DFT results

bare Ru(0001) surface, reaction [C4H9S]* + HfCp(NMe2)3 → NMe2* + [C4H9S]Hf(C5H5)(NMe2)2 (HfCp(NMe2)3 = (cyclopentadienyl)tris(dimethylamido)hafnium) at a full inhibitor layer of butanethiol (bound by BuSH → C4H9S* + ½ H2; 5.7 per nm²), cell footprint 1.57 nm², gas pressure set to 10 Pa; transition-state theory on rev-vdW-DF2//r2SCAN+rVV10 (remark: not checked against measurements; a structure isn't fully relaxed; a surface atom is drawn up, over an unknown barrier; an inhibitor lifts off the surface, over an unknown barrier; from a constrained structure, not a true saddle; the final products' energy is unknown; with estimated vibrations); base-10 logarithm of the per-site net rate in s⁻¹ at 150 °C, assuming no competing reactions: -77.2; base-10 logarithm of the per-site net rate in s⁻¹ at 250 °C, assuming no competing reactions: -63.8; base-10 logarithm of the per-site net rate in s⁻¹ at 350 °C, assuming no competing reactions: -54.7
amorphous SiO₂ with 4.1 OH/nm², reaction O-H* + Mo(cht)(CO)3 → O-Mo(CO)3(cht·H)* (Mo(cht)(CO)3 = tricarbonyl(cycloheptatriene)molybdenum) at a full inhibitor layer of bis(dimethylamino)dimethylsilane (bound by SiMe2(NMe2)2 + H* → SiC4H12N* + C2H7N; 2.1 per nm²), less one molecule per cell,, cell footprint 1.45 nm², gas pressure set to 10 Pa; transition-state theory on optB88-vdW//r2SCAN+rVV10 (remark: not checked against measurements; a lower path may exist; one patch of a glass that a learned potential made; the product can fall back, so it assumes a further step that takes 1 s; the reference layer relaxed to a lower form; the slab has a lower form; with estimated vibrations); base-10 logarithm of the per-site net rate in s⁻¹ at 150 °C, assuming no competing reactions: -9.8; base-10 logarithm of the per-site net rate in s⁻¹ at 250 °C, assuming no competing reactions: -10.6; base-10 logarithm of the per-site net rate in s⁻¹ at 350 °C, assuming no competing reactions: -11.2
(110) face of silicon in which every outermost atom carries one hydrogen atom, reaction Si-H* + BuSH → Si-SBu* + H2 (BuSH = butanethiol), cell footprint 1.25 nm², gas pressure set to 10 Pa; transition-state theory on r2SCAN+rVV10 (remark: this method missed its lab check on sticking probabilities; with estimated vibrations); base-10 logarithm of the per-site net rate in s⁻¹ at 150 °C, assuming no competing reactions: -17.0; base-10 logarithm of the per-site net rate in s⁻¹ at 250 °C, assuming no competing reactions: -13.9; base-10 logarithm of the per-site net rate in s⁻¹ at 350 °C, assuming no competing reactions: -11.7; base-10 logarithm of the per-site net rate in s⁻¹ at 450 °C, assuming no competing reactions: -10.1
amorphous HfO₂ with 6.7 OH/nm², reaction Ru(tmm)(CO)3 → Ru(tmm)(CO)2* + CO (Ru(tmm)(CO)3 = tricarbonyl(trimethylenemethane)ruthenium) at a full inhibitor layer of aniline (bound by aniline + OH* → C6H6N* + H2O; 4.2 per nm²), less one molecule per cell,, cell footprint 1.19 nm², gas pressure set to 10 Pa; transition-state theory on rev-vdW-DF2//r2SCAN+rVV10 (remark: not checked against measurements; from a constrained structure, not a true saddle; one patch of a glass that a learned potential made; with estimated vibrations); base-10 logarithm of the per-site net rate in s⁻¹ at 150 °C, assuming no competing reactions: -26.9; base-10 logarithm of the per-site net rate in s⁻¹ at 250 °C, assuming no competing reactions: -21.9; base-10 logarithm of the per-site net rate in s⁻¹ at 350 °C, assuming no competing reactions: -18.4
amorphous Si₃N₄ with 4.3 NH₂ and 4.3 NH per 100 Å² of surface, reaction N-H* + Ru(EtCp)2 → N-Ru(EtCp)* + EtCpH (Ru(EtCp)2 = bis(ethylcyclopentadienyl)ruthenium) at a full inhibitor layer of HCOOH (bound by HCOOH + NH2* → CHO2* + NH3; 4.3 per nm²), cell footprint 1.16 nm², gas pressure set to 10 Pa; transition-state theory on rev-vdW-DF2//r2SCAN+rVV10 (remark: not checked against measurements; its edge-sharing tetrahedra may be unusually reactive; one patch of a glass that a learned potential made; the slab has a lower form; with estimated vibrations); base-10 logarithm of the per-site net rate in s⁻¹ at 150 °C, assuming no competing reactions: -22.7; base-10 logarithm of the per-site net rate in s⁻¹ at 250 °C, assuming no competing reactions: -18.7; base-10 logarithm of the per-site net rate in s⁻¹ at 350 °C, assuming no competing reactions: -15.9
amorphous Al₂O₃ with 7.2 OH/nm², reaction [C6H13S]* + MoO2Cl2 → Cl* + [C6H13S]MoO2Cl at a full inhibitor layer of hexanethiol (bound by HexSH + OH* → C6H13S* + H2O; 4.5 per nm²), cell footprint 1.11 nm², gas pressure set to 10 Pa; transition-state theory on HSE06-D3(BJ)//r2SCAN+rVV10 (remark: not checked against measurements; from a constrained structure, not a true saddle; one patch of a glass that a learned potential made; the separated products may be too high; the slab has a lower form; with estimated vibrations); base-10 logarithm of the per-site net rate in s⁻¹ at 250 °C, assuming no competing reactions: 1.2; base-10 logarithm of the per-site net rate in s⁻¹ at 400 °C, assuming no competing reactions: 0.8; base-10 logarithm of the per-site net rate in s⁻¹ at 550 °C, assuming no competing reactions: 0.7
bare Mo(110) surface, reaction thiophene → C4H4S* (with its ring open), cell footprint 1.12 nm², gas pressure set to 10 Pa; transition-state theory on optB88-vdW//r2SCAN+rVV10 (remark: r2SCAN+rVV10 missed its lab check on sticking probabilities; the saddle may be that of another motion); base-10 logarithm of the per-site net rate in s⁻¹ at 150 °C, assuming no competing reactions: 4.4; base-10 logarithm of the per-site net rate in s⁻¹ at 250 °C, assuming no competing reactions: 4.4; base-10 logarithm of the per-site net rate in s⁻¹ at 350 °C, assuming no competing reactions: 4.4; base-10 logarithm of the per-site net rate in s⁻¹ at 450 °C, assuming no competing reactions: 4.3
bare W(110) surface, reaction SiH3(NiPr2) → SiH2(NiPr2)* + H* (SiH3(NiPr2) = (diisopropylamino)silane) at a full inhibitor layer of aniline (bound by aniline → C6H6N* + ½ H2; 2.0 per nm²), cell footprint 1.48 nm², gas pressure set to 10 Pa; transition-state theory on optB88-vdW//r2SCAN+rVV10 (remark: not checked against measurements; assumes that the H is carried off; with estimated vibrations); base-10 logarithm of the per-site net rate in s⁻¹ at 150 °C, assuming no competing reactions: 4.3; base-10 logarithm of the per-site net rate in s⁻¹ at 250 °C, assuming no competing reactions: 4.3; base-10 logarithm of the per-site net rate in s⁻¹ at 350 °C, assuming no competing reactions: 4.3
bare C54-TiSi2(001), reaction Ru(acac)2(CO)2 → Ru(acac)(CO)2* + acac* (with further changes of bonds; Ru(acac)2(CO)2 = bis(acetylacetonato)dicarbonylruthenium), 1.57 nm² cell, gas at 10 Pa; transition-state theory on r2SCAN+rVV10 (remark: this method missed its lab check on sticking probabilities; a higher saddle may lie on the way; a lower, reacted state exists; crowded by its periodic images; includes a rearrangement of the surface; other bonds change too; the adsorbed molecule has a nearly broken bond; the product can fall back, so it assumes a further step that takes 1 s; the slab has a lower form); base-10 logarithm of the per-site net rate in s⁻¹ at 150 °C, assuming no competing reactions: -1.3; base-10 logarithm of the per-site net rate in s⁻¹ at 250 °C, assuming no competing reactions: -0.9; base-10 logarithm of the per-site net rate in s⁻¹ at 350 °C, assuming no competing reactions: -0.6; base-10 logarithm of the per-site net rate in s⁻¹ at 450 °C, assuming no competing reactions: -0.5
bare Cu(111), reaction HfCl4 → HfCl3* + Cl* at a full inhibitor layer of ethanol (bound by EtOH → C2H5O* + ½ H2; 4.7 per nm²), less one molecule per cell,, 1.48 nm² cell, gas at 10 Pa; transition-state theory on r2SCAN+rVV10 (remark: not checked against measurements; includes a rearrangement of the surface; the inhibitors move aside, over an unknown barrier; the product can fall back, so it assumes a further step that takes 1 s; with estimated vibrations); base-10 logarithm of the per-site net rate in s⁻¹ at 150 °C, assuming no competing reactions: -2.7; base-10 logarithm of the per-site net rate in s⁻¹ at 250 °C, assuming no competing reactions: -2.0; base-10 logarithm of the per-site net rate in s⁻¹ at 350 °C, assuming no competing reactions: -1.5
4H-SiC(0001), with one OH on each top Si atom, reaction OH* + BuSH → SBu* + H2O (BuSH = butanethiol), 0.98 nm² cell, gas at 10 Pa; transition-state theory on HSE06-D3(BJ)//r2SCAN+rVV10 (remark: r2SCAN+rVV10 missed its lab check on sticking probabilities; a higher saddle may lie on the way; on the hexagonally stacked one of this polytype's two terraces); base-10 logarithm of the per-site net rate in s⁻¹ at 150 °C, assuming no competing reactions: -34.6; base-10 logarithm of the per-site net rate in s⁻¹ at 250 °C, assuming no competing reactions: -28.4; base-10 logarithm of the per-site net rate in s⁻¹ at 350 °C, assuming no competing reactions: -24.3; base-10 logarithm of the per-site net rate in s⁻¹ at 450 °C, assuming no competing reactions: -21.2